With B2GP-PLYP-D3(BJ)//ωB97X-D3(BJ), we obtain for the gas-phase dissociative electron attachment e⁻ + MnMe2 → MnMe⁻ + CH3 (remark: not checked against measurements) a minimum energy thermochemically required for the reaction at 0 K of 1.90 eV.
Calculations on the gas-phase dissociative electron attachment e⁻ + CF3C≡CF → CF3CC + F⁻ (parent molecule: tetrafluoropropyne) with PBE0-D3(BJ)//ωB97X-D3(BJ) (remark: not checked against measurements) yield a minimum energy thermochemically required for the reaction at 0 K of 2.51 eV.
With r2SCAN with semicore states, we obtain for a Zn atom (bonded to 4 O at 1.89 to 2.06 Å) (the higher in coupling of 2 such) in a-InGaZnO₄ model prepared by cooling at 3 K/ps (sample 4, generated by quenching, no defect introduced) (remark: such values missed their lab check; a learned potential made the glass) a ⁶⁷Zn quadrupolar coupling constant C_Q of -23.0 MHz.
Calculations on the elementary step SiCl₂I* + * → SiCl₂* + I* on tetragonal MoSi₂(112) with Si termination with harmonic transition-state theory on rev-vdW-DF2 (remark: this method missed its lab check on barriers) yield a lg(k_fwd/s⁻¹) at 200 °C of 11.1, a lg(k_fwd/s⁻¹) at 300 °C of 11.3, a lg(k_fwd/s⁻¹) at 400 °C of 11.5 and a log10 of the reverse reaction rate per site in s⁻¹ at unit coverages and 300 °C of 7.8.
Calculations on the gas-phase dissociation dmp → (CH3)2NCH2CH2 + CH2 (parent molecule: 3-dimethylaminopropyl radical) with ωB97M-V//ωB97X-D3(BJ) (remark: not checked against measurements) yield a bond strength (BDE, 0 K) of 4.22 eV.
Calculations on the reaction O-H* + Mo(C6H6)2 → O-Mo(C6H6)(C6H6·H)* on β-phase Si₃N₄(0001) covered by 6.0 OH and 6.0 NH per nm² (supercell area 1.50 nm², p_gas = 10 Pa) with transition-state theory on rev-vdW-DF2//r2SCAN+rVV10 (remark: this method missed its lab check on sticking probabilities; a lower path may exist; a structure isn't fully relaxed; the slab has a lower form) yield a base-10 logarithm of the per-site forward rate in s⁻¹ at 250 °C, assuming no reverse reaction of -9.1.
Calculations on polar orthorhombic HfO₂ (space group 29) with cation-site Co at 3.12% and compensating O vacancies on 1.56% of the O sublattice (fully relaxed, single Hf₃₁CoO₆₃ SQS) with hybrid DFT (HSE06) (remark: not checked against measurements) yield an average high-frequency dielectric constant ε_∞ of 4.39.
Calculations on O atoms randomly occupying interstitial sites in RhAl in Pm3̄m (N_defects/N_sites = 2.8/100, static ions, directional average) with PBEsol + Kubo-Greenwood (remark: not checked against measurements) yield a residual (zero-temperature) resistivity of 72.5 uOhm cm and a specific residual resistivity of the defects ρ_0/c of 26 μΩ cm per % of sites.
Calculations on tetragonal P42/nmc HfO₂ with Ti substituting 12.5% of the cations (in-plane lattice fixed to the polar phase's (111) plane at -2% biaxial strain, most stable orientation of this phase, one Hf₂₈Ti₄O₆₄ special quasirandom structure) with DFT-LDA (remark: not checked against measurements; the tetragonal cell is distorted, and is tetragonal only on average) yield an average high-frequency dielectric constant ε_∞ of 5.39.
With ωB97M-V//PBE0-D3(BJ), we obtain for the gas-phase reaction Al(CH2CHCH2)(N(CH3)2)2 → Al(N(CH3)2) + CH3N(CH3)CH2CHCH2 (remark: not checked against measurements) an enthalpy change for the reaction at 298 K of 207.6 kJ/mol.
Calculations on CHCHCHCHCHC on Ni(111) with RPBE//rev-vdW-DF2 (remark: the same calculation in rev-vdW-DF2 missed its lab check) yield a ΔE_f [CH₄(g)/H₂(g) reference] of 8.39 eV.
With RPBE//rev-vdW-DF2, we obtain for the reaction HN(CH3)2* → N(CH3)2* + H* on Si-terminated Mo3Si(110) (remark: not checked against measurements) a reaction energy with each species adsorbed separately of 0.42 eV.